DFT results

DFT (r2SCAN) gives SrLi₂SiS₄ (I-42m) a shear modulus of 27 GPa and a Young's modulus of 68 GPa.

DFT (r2SCAN) gives NiTi₂Si₂ (C2/m) a shear modulus of 79 GPa and a Young's modulus of 206 GPa.

r2SCAN+rVV10 predicts that GaCdAgTe₃ (Cm) has a shear modulus of 15 GPa and a Young's modulus of 41 GPa.

DFT (r2SCAN) gives Pt₇Sc₄Si₂ (Pbam) a shear modulus of 74.4 GPa and a Young's modulus of 196 GPa.